Computed values

Crystal; Case; Theory; Remark; Core-level Ga 2p3/2 binding-energy shift (relative to Ga bonded to 3 C in gaseous GaEt3) [eV]
pristine Cu2O(111); "Ga atom (in C4H10Ga; bonded to 2 C, and to 2 O of the surface) of reacted GaEt3 (split into C4H10Ga (on O) and C2H5CuO (with CuO from the slab, with no bond to the surface)), adsorbed at an areal density of 0.81/nm²"; HSE06 ΔSCF on r2SCAN+rVV10 geometries; "not checked against measurements; another termination may be more stable; the surface is metastable, as it has a lower form; includes a rearrangement of the slab; other products may be lower"; -0.88